Computed values

Ta2RuAl3 (space group P6_3/mmc) was studied in hybrid DFT (HSE06) (remark: doubtful: it includes the strain energy of another functional's geometry), where its enthalpy of formation equals -0.5 eV/atom. TiWGe (space group I4mm) was studied in vdW-DF2, where its enthalpy of formation equals 0.0 eV/atom. Within PET-OMAD-S (machine-learned potential), ZnSc2Au (space group Fm-3m) is found to have an enthalpy of formation of -0.6 eV/atom. Within SCAN, Ir7Zn (space group Fm-3m) is found to have an enthalpy of formation of 0.0 eV/atom.